| crystal | symmetry | theory | relative energy vs. the I-43m polymorph [meV/atom] |
|---|---|---|---|
| Cl | C2/m | rev-vdW-DF2 | -116.4 |